Relaxed structures from a DFT study of these cases:
- trichloro(cyclopentadienyl)hafnium adsorbed on a full inhibitor layer of aniline (bound by aniline → C6H6N* + ½ H2; 2.7 per nm²) on bare W(110)
- the reaction HfCpCl3 → Hf(C5H5)Cl2* + Cl* (HfCpCl3 = trichloro(cyclopentadienyl)hafnium) at a full inhibitor layer of aniline (bound by aniline → C6H6N* + ½ H2; 2.7 per nm²) on bare W(110)
- the reaction [C6H6N]* + HfCpCl3 → Cl* + [C6H6N]Hf(C5H5)Cl2* (HfCpCl3 = trichloro(cyclopentadienyl)hafnium) at a full inhibitor layer of aniline (bound by aniline → C6H6N* + ½ H2; 2.7 per nm²) on bare W(110)
- the reaction HfCpCl3 → C5H4Cl3Hf* + H* (by C-H scission; HfCpCl3 = trichloro(cyclopentadienyl)hafnium) at a full inhibitor layer of aniline (bound by aniline → C6H6N* + ½ H2; 2.7 per nm²) on bare W(110)
- trichloro(cyclopentadienyl)hafnium adsorbed on a full inhibitor layer of aniline (bound by aniline → C6H6N* + ½ H2; 2.7 per nm²), less one molecule per cell, on bare W(110)

They can include metastable forms and reference structures, such as a clean host or a free molecule. Learned potentials proposed many of the starting structures, and made any amorphous part.

A slab (C29Cl3H29HfN4W84), relaxed in r2SCAN+rVV10 with the first 42 atoms held:
150
Lattice="12.9382 0 0 -5.9863 11.47 0 0 0 27.5" pbc="T T F"
W 3.862 0.273 6
W 11.586 0.819 6
W 6.373 1.365 6
W 1.159 1.912 6
W 8.883 2.458 6
W 3.669 3.004 6
W -1.545 3.55 6
W 6.179 4.096 6
W 0.965 4.643 6
W 8.69 5.189 6
W 3.476 5.735 6
W -1.738 6.281 6
W 5.986 6.827 6
W 0.772 7.374 6
W 8.497 7.92 6
W 3.283 8.466 6
W -1.931 9.012 6
W 5.793 9.558 6
W 0.579 10.104 6
W -4.635 10.651 6
W 3.09 11.197 6
W 0 0 8.235
W 7.724 0.546 8.235
W 2.51 1.092 8.235
W 10.235 1.639 8.235
W 5.021 2.185 8.235
W -0.193 2.731 8.235
W 7.531 3.277 8.235
W 2.317 3.823 8.235
W 10.042 4.37 8.235
W 4.828 4.916 8.235
W -0.386 5.462 8.235
W 7.338 6.008 8.235
W 2.124 6.554 8.235
W -3.09 7.101 8.235
W 4.635 7.647 8.235
W -0.579 8.193 8.235
W 7.145 8.739 8.235
W 1.931 9.285 8.235
W -3.283 9.832 8.235
W 4.441 10.378 8.235
W -0.772 10.924 8.235
W 3.871 0.272 10.444
W 0.759 7.403 10.432
W 3.288 8.453 10.443
W 0.589 10.108 10.432
W 3.114 11.171 10.42
W 11.592 0.84 10.461
W 6.352 1.364 10.464
W 1.154 1.915 10.527
W 8.89 2.464 10.479
W 3.638 3.013 10.482
W -1.55 3.553 10.453
W 6.2 4.078 10.46
W 0.964 4.647 10.495
W 8.696 5.185 10.478
W 3.461 5.745 10.486
W -1.753 6.29 10.479
W 5.995 6.82 10.461
W 8.492 7.921 10.493
W -1.935 9.021 10.485
W 5.808 9.554 10.518
W -4.628 10.653 10.507
W 7.852 0.537 12.584
W 10.263 1.715 12.604
W 4.845 4.866 12.637
W -0.388 5.518 12.558
W -0.604 8.244 12.627
W -3.284 9.799 12.646
W 4.407 10.417 12.584
W 2.631 1.067 12.7
W 5.033 2.16 12.653
W -0.174 2.768 12.684
W 7.512 3.281 12.714
W 9.989 4.368 12.675
W 7.302 5.995 12.654
W 2.068 6.567 12.657
W -3.043 7.107 12.72
W 4.62 7.632 12.714
W 7.096 8.732 12.707
W 1.925 9.245 12.668
W -0.689 10.931 12.699
W 12.793 0.007 12.828
W 2.279 3.906 12.858
N 6.293 2.158 14.363
N 2.671 5.575 14.416
N 1.004 3.125 14.463
N -2.965 5.692 14.46
C 6.639 0.764 14.559
C 4.047 5.993 14.586
C -5.083 10.381 14.631
C -3.733 11.051 14.589
C 8.053 0.484 14.746
C 1.016 1.722 14.685
C 0.098 9.822 14.745
C 2.481 10.544 14.655
C 2.296 1.043 14.817
C 4.994 4.92 14.823
C 6.411 5.28 14.842
C 5.811 7.705 14.821
C 1.526 9.467 14.839
C -0.36 11.209 14.839
H 9.084 5.449 14.885
C 6.838 6.65 14.867
C 4.401 7.372 14.879
C -0.219 1.068 15.011
H 7.9 9.353 14.998
H 3.505 10.357 15.005
H -0.854 7.211 15.073
H -2.95 10.506 15.125
C 6.688 11.129 15.073
H 6.079 2.657 15.227
H 0.6 3.669 15.222
H -0.586 9.102 15.196
H 8.679 1.205 15.261
H 11.871 1.666 15.325
H 7.083 4.557 15.293
H 2.13 5.518 15.278
H 6.06 8.633 15.323
H 4.641 4.062 15.388
C -1.956 5.422 15.42
H 7.741 6.88 15.426
H 3.705 8.02 15.397
H -1.231 11.462 15.436
H 3.005 1.461 15.527
H 1.793 8.616 15.46
H 5.849 10.628 15.536
C -0.875 6.283 15.627
H 10.051 3.6 16.076
C -2.051 4.276 16.229
C 0.091 6.002 16.597
H 0.893 6.715 16.765
H 1.279 10.371 17.05
C -1.097 4.004 17.194
C -0.009 4.862 17.381
Cl 10.246 0.537 17.617
Cl 7.501 3.112 17.577
H 5.443 0.753 17.688
H -1.195 3.112 17.804
C 1.08 10.748 18.044
H 0.731 4.65 18.143
C 6.107 0.259 18.381
Hf 8.334 1.268 18.766
C 1.768 10.385 19.231
H 2.58 9.677 19.297
C 6.208 0.515 19.77
H 5.633 1.239 20.328
C 1.234 11.144 20.297
Cl 9.216 2.239 20.698
H 1.562 11.12 21.324

A slab (C29Cl3H29HfN4W84), relaxed in r2SCAN+rVV10 with the first 42 atoms held:
150
Lattice="12.9382 0 0 -5.9863 11.47 0 0 0 27.5" pbc="T T F"
W 3.862 0.273 6
W 11.586 0.819 6
W 6.373 1.365 6
W 1.159 1.912 6
W 8.883 2.458 6
W 3.669 3.004 6
W -1.545 3.55 6
W 6.179 4.096 6
W 0.965 4.643 6
W 8.69 5.189 6
W 3.476 5.735 6
W -1.738 6.281 6
W 5.986 6.827 6
W 0.772 7.374 6
W 8.497 7.92 6
W 3.283 8.466 6
W -1.931 9.012 6
W 5.793 9.558 6
W 0.579 10.104 6
W -4.635 10.651 6
W 3.09 11.197 6
W 0 0 8.235
W 7.724 0.546 8.235
W 2.51 1.092 8.235
W 10.235 1.639 8.235
W 5.021 2.185 8.235
W -0.193 2.731 8.235
W 7.531 3.277 8.235
W 2.317 3.823 8.235
W 10.042 4.37 8.235
W 4.828 4.916 8.235
W -0.386 5.462 8.235
W 7.338 6.008 8.235
W 2.124 6.554 8.235
W -3.09 7.101 8.235
W 4.635 7.647 8.235
W -0.579 8.193 8.235
W 7.145 8.739 8.235
W 1.931 9.285 8.235
W -3.283 9.832 8.235
W 4.441 10.378 8.235
W -0.772 10.924 8.235
W 3.871 0.272 10.445
W 0.76 7.403 10.433
W 3.287 8.453 10.445
W 0.59 10.108 10.433
W 3.114 11.171 10.42
W 11.592 0.84 10.462
W 6.352 1.364 10.464
W 1.154 1.915 10.527
W 8.889 2.463 10.479
W 3.638 3.012 10.482
W -1.55 3.553 10.452
W 6.199 4.078 10.459
W 0.964 4.647 10.495
W 8.695 5.185 10.478
W 3.46 5.744 10.486
W -1.753 6.29 10.479
W 5.995 6.82 10.462
W 8.493 7.921 10.493
W -1.935 9.021 10.485
W 5.809 9.554 10.518
W -4.628 10.653 10.507
W 7.851 0.533 12.584
W 10.262 1.714 12.605
W 4.846 4.867 12.635
W -0.388 5.517 12.557
W -0.604 8.244 12.629
W -3.285 9.799 12.646
W 4.408 10.417 12.581
W 2.632 1.065 12.7
W 5.033 2.159 12.653
W -0.177 2.77 12.684
W 7.513 3.28 12.711
W 9.991 4.367 12.674
W 7.299 5.996 12.654
W 2.069 6.566 12.658
W -3.042 7.106 12.72
W 4.619 7.631 12.715
W 7.098 8.733 12.706
W 1.925 9.245 12.67
W -0.691 10.93 12.701
W 12.793 0.011 12.829
W 2.277 3.903 12.858
N 6.293 2.161 14.36
N 2.669 5.568 14.415
N 0.999 3.119 14.462
N -2.968 5.691 14.46
C 6.636 0.765 14.557
C 4.044 5.989 14.584
C -5.088 10.377 14.629
C -3.737 11.047 14.589
C 8.05 0.482 14.747
C 1.01 1.717 14.687
C 2.471 10.541 14.666
C 2.291 1.04 14.817
C 4.995 4.918 14.818
C 6.41 5.279 14.841
C 5.808 7.702 14.824
C 1.514 9.466 14.843
C 0.085 9.826 14.754
C -0.366 11.215 14.843
H 9.081 5.444 14.884
C 6.836 6.648 14.873
C 4.398 7.369 14.88
C -0.223 1.064 15.018
H 7.894 9.348 14.995
H 3.494 10.35 15.017
H -0.846 7.201 15.066
H -2.955 10.503 15.128
C 6.684 11.126 15.075
H 6.084 2.659 15.225
H 0.593 3.666 15.218
H -0.602 9.11 15.206
H 8.676 1.202 15.263
H 11.865 1.662 15.328
H 7.083 4.554 15.291
H 2.128 5.514 15.277
H 6.055 8.629 15.328
H 4.75 0.005 15.438
H 4.644 4.058 15.381
C -1.961 5.421 15.421
H 7.744 6.878 15.422
H 3.7 8.015 15.398
H 2.998 1.457 15.531
H 1.779 8.613 15.461
H 5.843 10.624 15.533
C -0.874 6.275 15.624
H 10.033 3.609 16.089
C -2.064 4.28 16.237
C 0.091 5.993 16.593
H 0.898 6.701 16.756
H 1.198 10.403 17.018
C -1.109 4.005 17.202
C -0.016 4.858 17.384
Cl 10.241 0.532 17.632
Cl 7.465 3.065 17.579
H 5.381 0.745 17.81
H -1.213 3.118 17.817
C 1.041 10.739 18.033
H 0.725 4.643 18.144
C 6.079 0.229 18.452
Hf 8.317 1.236 18.777
H 2.599 9.627 19.174
C 1.782 10.333 19.172
C 6.241 0.43 19.844
C 1.294 11.046 20.291
H 5.688 1.127 20.456
Cl 9.176 2.224 20.71
H 1.669 10.984 21.3

A slab (C29Cl3H29HfN4W84), relaxed in r2SCAN+rVV10 with the first 42 atoms held:
150
Lattice="12.9382 0 0 -5.9863 11.47 0 0 0 27.5" pbc="T T F"
W 3.862 0.273 6
W 11.586 0.819 6
W 6.373 1.365 6
W 1.159 1.912 6
W 8.883 2.458 6
W 3.669 3.004 6
W -1.545 3.55 6
W 6.179 4.096 6
W 0.965 4.643 6
W 8.69 5.189 6
W 3.476 5.735 6
W -1.738 6.281 6
W 5.986 6.827 6
W 0.772 7.374 6
W 8.497 7.92 6
W 3.283 8.466 6
W -1.931 9.012 6
W 5.793 9.558 6
W 0.579 10.104 6
W -4.635 10.651 6
W 3.09 11.197 6
W 0 0 8.235
W 7.724 0.546 8.235
W 2.51 1.092 8.235
W 10.235 1.639 8.235
W 5.021 2.185 8.235
W -0.193 2.731 8.235
W 7.531 3.277 8.235
W 2.317 3.823 8.235
W 10.042 4.37 8.235
W 4.828 4.916 8.235
W -0.386 5.462 8.235
W 7.338 6.008 8.235
W 2.124 6.554 8.235
W -3.09 7.101 8.235
W 4.635 7.647 8.235
W -0.579 8.193 8.235
W 7.145 8.739 8.235
W 1.931 9.285 8.235
W -3.283 9.832 8.235
W 4.441 10.378 8.235
W -0.772 10.924 8.235
W 3.873 0.266 10.44
W 0.755 7.401 10.435
W 3.275 8.459 10.448
W 3.122 11.188 10.434
W 11.602 0.832 10.456
W 6.362 1.358 10.462
W 1.154 1.91 10.527
W 8.894 2.471 10.493
W 3.635 3.012 10.472
W -1.554 3.552 10.47
W 6.201 4.079 10.459
W 0.965 4.644 10.487
W 8.694 5.188 10.487
W 3.459 5.746 10.481
W -1.762 6.277 10.475
W 5.99 6.822 10.459
W 8.488 7.917 10.485
W -1.931 9.02 10.469
W 5.804 9.554 10.515
W 0.597 10.113 10.45
W -4.627 10.647 10.498
W 7.858 0.537 12.615
W 10.268 1.699 12.63
W 5.007 2.165 12.629
W 4.84 4.873 12.632
W -0.389 5.513 12.565
W 2.073 6.566 12.643
W -0.608 8.228 12.615
W -3.285 9.789 12.64
W 4.414 10.426 12.587
W 2.642 1.041 12.708
W -0.133 2.76 12.662
W 7.477 3.271 12.683
W 7.276 6 12.658
W -3.044 7.137 12.685
W 4.615 7.639 12.715
W 7.093 8.729 12.69
W 1.915 9.24 12.69
W -0.698 10.93 12.686
W 12.813 0.007 12.827
W 10.012 4.396 12.776
W 2.282 3.895 12.852
N 6.218 2.114 14.332
C 6.537 0.712 14.45
N 1.061 3.033 14.449
N 2.646 5.569 14.407
N -3.012 5.887 14.454
C 4.022 5.974 14.585
C 0.094 9.71 14.601
C -5.011 10.301 14.635
C 2.483 10.534 14.573
C -3.661 10.97 14.599
C 1.104 1.624 14.652
H -0.525 4.921 14.667
C 7.963 0.456 14.812
C 2.384 0.962 14.833
C 4.956 4.895 14.828
C 5.801 7.668 14.811
C -0.417 11.11 14.845
Cl 10.071 2.915 14.877
C 6.368 5.234 14.869
H 9 5.793 14.852
C 6.81 6.596 14.877
C 4.39 7.351 14.873
C 1.531 9.448 14.94
H 3.519 10.394 14.914
C -0.13 0.979 15.009
H -0.568 8.937 15.017
H 7.967 9.272 14.997
H -2.891 10.41 15.137
C 6.774 11.051 15.085
H 8.595 1.256 15.166
H 6.023 2.554 15.232
H 11.98 1.589 15.342
H 0.695 3.54 15.251
H 7.035 4.499 15.312
H 2.088 5.595 15.258
H 6.068 8.589 15.316
H 4.59 4.021 15.356
H 3.693 8 15.384
H 1.819 8.504 15.383
H -1.316 11.321 15.405
C -0.828 5.537 15.532
H 7.691 6.827 15.467
H 5.928 10.547 15.535
H 3.082 1.377 15.555
C -2.133 6.024 15.557
H 10.21 0.333 16.693
H 0.96 5.137 16.676
C -0.03 5.584 16.672
C -2.604 6.588 16.747
H -3.612 6.988 16.783
Hf 1.14 10.988 16.803
H 3.756 9.163 17.048
Cl 5.981 1.61 17.394
C 3.559 11.359 17.42
C 3.301 9.973 17.597
Cl -0.635 9.642 17.726
C -0.515 6.129 17.853
C -1.809 6.632 17.882
C 8.775 0.597 18.363
H 8.723 1.669 18.456
H 0.105 6.152 18.74
C 2.376 9.834 18.653
H -2.2 7.074 18.789
H 1.954 8.909 19.009
C 2.047 11.128 19.117
H 1.322 11.361 19.881

A slab (C29Cl3H29HfN4W84), relaxed in r2SCAN+rVV10 with the first 42 atoms held:
150
Lattice="12.9382 0 0 -5.9863 11.47 0 0 0 27.5" pbc="T T F"
W 3.862 0.273 6
W 11.586 0.819 6
W 6.373 1.365 6
W 1.159 1.912 6
W 8.883 2.458 6
W 3.669 3.004 6
W -1.545 3.55 6
W 6.179 4.096 6
W 0.965 4.643 6
W 8.69 5.189 6
W 3.476 5.735 6
W -1.738 6.281 6
W 5.986 6.827 6
W 0.772 7.374 6
W 8.497 7.92 6
W 3.283 8.466 6
W -1.931 9.012 6
W 5.793 9.558 6
W 0.579 10.104 6
W -4.635 10.651 6
W 3.09 11.197 6
W 0 0 8.235
W 7.724 0.546 8.235
W 2.51 1.092 8.235
W 10.235 1.639 8.235
W 5.021 2.185 8.235
W -0.193 2.731 8.235
W 7.531 3.277 8.235
W 2.317 3.823 8.235
W 10.042 4.37 8.235
W 4.828 4.916 8.235
W -0.386 5.462 8.235
W 7.338 6.008 8.235
W 2.124 6.554 8.235
W -3.09 7.101 8.235
W 4.635 7.647 8.235
W -0.579 8.193 8.235
W 7.145 8.739 8.235
W 1.931 9.285 8.235
W -3.283 9.832 8.235
W 4.441 10.378 8.235
W -0.772 10.924 8.235
W 3.872 0.276 10.439
W 6.21 4.068 10.446
W 0.756 7.399 10.424
W 3.289 8.455 10.433
W 0.595 10.106 10.43
W 3.113 11.184 10.433
W 11.593 0.842 10.471
W 6.377 1.383 10.493
W 1.161 1.914 10.52
W 8.886 2.468 10.522
W 3.644 3.011 10.482
W -1.549 3.56 10.455
W 0.968 4.641 10.491
W 8.684 5.157 10.515
W 3.46 5.738 10.48
W -1.751 6.289 10.466
W 5.993 6.81 10.465
W 8.487 7.921 10.471
W -1.929 9.026 10.466
W 5.802 9.551 10.518
W -4.634 10.655 10.497
W 10.251 1.703 12.596
W 4.88 4.826 12.619
W -0.375 5.544 12.555
W 7.281 5.997 12.64
W 2.082 6.57 12.629
W -3.05 7.155 12.645
W -0.601 8.239 12.633
W 1.936 9.243 12.627
W -3.302 9.793 12.608
W 4.406 10.412 12.593
W 7.829 0.54 12.653
W 2.623 1.05 12.702
W 5.053 2.137 12.671
W -0.133 2.782 12.681
W 10.027 4.442 12.725
W 4.612 7.636 12.707
W 7.075 8.727 12.714
W -0.712 10.915 12.675
W 6.821 11.466 12.826
W 2.266 3.895 12.872
W 7.571 3.187 13.234
H 11.124 3.066 13.632
N 2.554 5.596 14.41
N -2.968 5.885 14.407
N 6.082 1.992 14.493
N 1.06 3.028 14.481
C 6.421 0.584 14.578
C 6.242 5.16 14.606
C 3.929 5.985 14.564
C -5.087 10.303 14.607
C -3.723 10.947 14.57
C 1.091 1.619 14.682
C -0.085 9.637 14.658
C 7.817 0.286 14.807
C 2.358 0.933 14.828
H -0.539 4.912 14.84
C 4.815 4.86 14.753
H 9.059 5.823 14.845
C 6.776 6.522 14.791
C 5.774 7.609 14.828
C 1.339 9.296 14.819
C 2.274 10.375 14.766
C -0.562 11.02 14.816
C 4.354 7.332 14.882
H 7.883 9.26 14.938
C -0.142 0.983 15.04
H 6.846 4.367 15.048
H -0.779 8.881 15.047
H 10.177 1.686 15.132
H -2.956 10.356 15.079
C 6.714 11.059 15.096
H 1.986 5.69 15.245
H 3.277 10.202 15.16
C 8.653 3.3 15.329
H 0.723 3.542 15.292
H 8.405 0.998 15.357
H 11.986 1.613 15.363
H 5.775 2.376 15.386
H 4.482 4.05 15.397
C -2.062 6.295 15.41
H 3.677 8.016 15.378
H 1.577 8.405 15.388
H 6.063 8.501 15.372
H -1.409 11.252 15.448
H 3.077 1.324 15.542
C -0.79 5.735 15.523
H 7.589 6.639 15.508
H 5.857 10.575 15.547
C 9.826 2.556 15.68
H -3.445 7.7 16.259
C -2.465 7.244 16.36
C 8.53 4.204 16.453
H 7.729 4.909 16.627
C 0.03 6.066 16.6
C 10.464 3.068 16.842
H 0.976 5.555 16.754
H 11.359 2.682 17.312
C 9.65 4.11 17.323
C -1.629 7.6 17.407
C -0.379 7.002 17.542
Cl 6.053 1.914 17.646
Hf 8.423 2.056 17.663
Cl 3.495 11.411 17.76
H -1.958 8.336 18.13
H 9.826 4.709 18.203
H 0.263 7.254 18.375
Cl 8.646 2.615 19.924

A slab (C29Cl3H29HfN4W84), relaxed in r2SCAN+rVV10 with the first 42 atoms held:
150
Lattice="12.9382 0 0 -5.9863 11.47 0 0 0 27.5" pbc="T T F"
W 3.862 0.273 6
W 11.586 0.819 6
W 6.373 1.365 6
W 1.159 1.912 6
W 8.883 2.458 6
W 3.669 3.004 6
W -1.545 3.55 6
W 6.179 4.096 6
W 0.965 4.643 6
W 8.69 5.189 6
W 3.476 5.735 6
W -1.738 6.281 6
W 5.986 6.827 6
W 0.772 7.374 6
W 8.497 7.92 6
W 3.283 8.466 6
W -1.931 9.012 6
W 5.793 9.558 6
W 0.579 10.104 6
W -4.635 10.651 6
W 3.09 11.197 6
W 0 0 8.235
W 7.724 0.546 8.235
W 2.51 1.092 8.235
W 10.235 1.639 8.235
W 5.021 2.185 8.235
W -0.193 2.731 8.235
W 7.531 3.277 8.235
W 2.317 3.823 8.235
W 10.042 4.37 8.235
W 4.828 4.916 8.235
W -0.386 5.462 8.235
W 7.338 6.008 8.235
W 2.124 6.554 8.235
W -3.09 7.101 8.235
W 4.635 7.647 8.235
W -0.579 8.193 8.235
W 7.145 8.739 8.235
W 1.931 9.285 8.235
W -3.283 9.832 8.235
W 4.441 10.378 8.235
W -0.772 10.924 8.235
W 11.599 0.833 10.434
W 6.203 4.074 10.445
W 0.763 7.398 10.427
W 3.286 8.448 10.429
W 0.587 10.103 10.438
W 3.121 11.184 10.436
W 3.86 0.262 10.459
W 6.364 1.379 10.486
W 1.151 1.927 10.475
W 8.883 2.481 10.515
W 3.648 3.018 10.462
W -1.571 3.56 10.458
W 0.964 4.646 10.48
W 3.461 5.741 10.48
W -1.76 6.28 10.484
W 5.996 6.815 10.479
W 8.486 7.927 10.495
W -1.924 9.026 10.464
W 5.793 9.543 10.506
W -4.634 10.634 10.473
W 8.686 5.156 10.56
W 7.83 0.516 12.616
W 2.568 1.107 12.605
W 10.282 1.677 12.581
W -0.137 2.764 12.648
W 4.855 4.817 12.617
W -0.359 5.517 12.555
W 2.095 6.534 12.637
W -0.591 8.22 12.631
W 1.944 9.225 12.633
W 4.402 10.378 12.583
W 12.869 0.058 12.652
W 5.036 2.13 12.652
W 7.265 6.012 12.677
W -3.035 7.179 12.654
W 4.618 7.637 12.728
W -3.334 9.809 12.74
W -0.718 10.895 12.702
W 2.274 3.825 12.843
W 7.103 8.764 12.775
W 10.027 4.415 12.917
W 7.551 3.194 12.989
H -1.101 4.168 13.64
N 6.125 2.006 14.43
N 1.113 2.675 14.432
N 2.535 5.516 14.418
H 10.232 1.597 14.523
N -2.919 6.036 14.473
C 6.487 0.609 14.555
C 1.213 1.233 14.618
C 3.912 5.907 14.59
C 6.23 5.073 14.67
C 0.003 9.662 14.674
C 2.361 10.422 14.717
C 7.891 0.327 14.757
C -0.009 0.499 14.835
C 2.468 0.577 14.83
C 10.129 2.71 14.814
C 8.818 3.363 14.836
C 4.803 4.793 14.768
C 6.768 6.42 14.842
C 5.775 7.513 14.841
C 1.435 9.333 14.812
C -4.732 9.808 14.785
C 6.948 10.547 14.841
C -0.478 11.041 14.832
H 9.092 6.018 14.883
C 4.347 7.259 14.89
C -3.48 10.573 14.855
H -0.277 5.411 14.95
H 6.828 4.275 15.086
H -0.674 8.906 15.087
H 3.377 10.256 15.078
H 12.073 1.002 15.248
H 8.519 1.113 15.153
H 3.26 1.143 15.308
H 5.912 2.438 15.33
H 0.906 3.172 15.299
H 4.444 3.938 15.333
H 1.97 5.57 15.26
H 8.237 8.876 15.34
H 6.078 10.099 15.299
H 3.689 7.944 15.413
H 6.076 8.384 15.404
H 1.692 8.464 15.406
C -2.056 6.518 15.491
H -2.729 10.105 15.483
H -1.302 11.273 15.488
C -0.706 6.168 15.612
H 7.556 6.536 15.588
C 10.869 3.09 16.009
C 8.82 4.101 16.098
H -1.07 2.782 16.278
H -3.643 7.632 16.41
H 8.035 4.74 16.477
C -2.593 7.368 16.468
C 10.095 4.023 16.712
C 0.061 6.659 16.665
H 1.096 6.35 16.776
Hf 8.992 1.97 17.205
Cl 4.307 11.454 17.159
C -1.821 7.872 17.503
Cl 6.657 1.801 17.581
H 10.399 4.553 17.602
C -0.479 7.523 17.608
H -2.273 8.532 18.233
H 0.131 7.905 18.416
Cl 9.496 2.501 19.419

A slab (C24H24N4W84), relaxed in r2SCAN+rVV10 with the first 42 atoms held:
136
Lattice="12.9382 0 0 -5.9863 11.47 0 0 0 25" pbc="T T F"
W 3.862 0.273 6
W 11.586 0.819 6
W 6.373 1.365 6
W 1.159 1.912 6
W 8.883 2.458 6
W 3.669 3.004 6
W -1.545 3.55 6
W 6.179 4.096 6
W 0.965 4.643 6
W 8.69 5.189 6
W 3.476 5.735 6
W -1.738 6.281 6
W 5.986 6.827 6
W 0.772 7.374 6
W 8.497 7.92 6
W 3.283 8.466 6
W -1.931 9.012 6
W 5.793 9.558 6
W 0.579 10.104 6
W -4.635 10.651 6
W 3.09 11.197 6
W 0 0 8.235
W 7.724 0.546 8.235
W 2.51 1.092 8.235
W 10.235 1.639 8.235
W 5.021 2.185 8.235
W -0.193 2.731 8.235
W 7.531 3.277 8.235
W 2.317 3.823 8.235
W 10.042 4.37 8.235
W 4.828 4.916 8.235
W -0.386 5.462 8.235
W 7.338 6.008 8.235
W 2.124 6.554 8.235
W -3.09 7.101 8.235
W 4.635 7.647 8.235
W -0.579 8.193 8.235
W 7.145 8.739 8.235
W 1.931 9.285 8.235
W -3.283 9.832 8.235
W 4.441 10.378 8.235
W -0.772 10.924 8.235
W -1.561 3.561 10.444
W 0.763 7.398 10.439
W 3.288 8.448 10.442
W 0.591 10.106 10.433
W 3.117 11.17 10.419
W 3.868 0.259 10.457
W 11.59 0.843 10.46
W 6.35 1.363 10.462
W 1.159 1.925 10.502
W 8.894 2.469 10.479
W 3.639 3.005 10.492
W 6.205 4.074 10.463
W 0.966 4.648 10.493
W 8.691 5.187 10.483
W 3.461 5.74 10.49
W -1.754 6.291 10.477
W 5.996 6.824 10.473
W 8.489 7.925 10.501
W -1.924 9.022 10.472
W 5.8 9.548 10.506
W -4.63 10.648 10.496
W 7.857 0.539 12.56
W 10.254 1.73 12.618
W 4.846 4.843 12.63
W -0.382 5.51 12.57
W -0.596 8.23 12.632
W 4.403 10.406 12.567
W 12.853 0.082 12.686
W 2.63 1.054 12.71
W 5.051 2.139 12.659
W -0.204 2.796 12.662
W 7.513 3.279 12.726
W 9.998 4.377 12.706
W 7.29 6.008 12.668
W 2.083 6.552 12.669
W -3.049 7.127 12.686
W 4.626 7.626 12.732
W 1.934 9.23 12.669
W -3.334 9.792 12.7
W -0.68 10.914 12.706
W 7.117 8.77 12.766
W 2.253 3.858 12.858
N 6.337 2.13 14.364
N 1.001 2.84 14.435
N 2.641 5.541 14.433
N -2.99 5.739 14.425
C 6.712 0.74 14.546
C 1.124 1.413 14.599
C 4.025 5.934 14.593
C 2.558 10.539 14.619
C 8.132 0.48 14.719
C 0.188 9.793 14.737
C -3.456 10.853 14.71
C 4.947 4.836 14.81
C 6.374 5.148 14.802
C 5.849 7.588 14.808
C 1.616 9.457 14.835
C -4.679 9.997 14.77
C -0.281 11.18 14.831
C -0.047 0.636 14.921
C 2.443 0.855 14.851
H 9.045 5.704 14.882
C 6.846 6.506 14.862
C 4.423 7.305 14.881
H 3.594 10.352 14.947
C 6.982 10.698 14.93
H -0.796 4.405 15.016
H 6.083 2.602 15.233
H 7.036 4.402 15.233
H -0.479 9.04 15.166
H -2.613 10.407 15.23
H 11.998 1.138 15.273
H 8.751 1.192 15.26
H 0.764 3.325 15.298
H 2.081 5.608 15.279
H 6.142 8.478 15.347
H 4.576 3.971 15.351
C -2.025 6.088 15.41
H 3.76 7.962 15.432
H -4.569 9.12 15.406
H 6.145 10.182 15.378
H 3.092 1.379 15.549
H 7.707 6.702 15.5
H 1.887 8.622 15.471
H -1.104 11.437 15.49
C -0.883 5.313 15.609
H -3.121 7.808 16.082
C -2.237 7.199 16.236
C 0.03 5.648 16.609
H 0.884 5.003 16.803
C -1.317 7.536 17.217
C -0.171 6.766 17.406
H -1.495 8.404 17.842
H 0.54 7.022 18.182
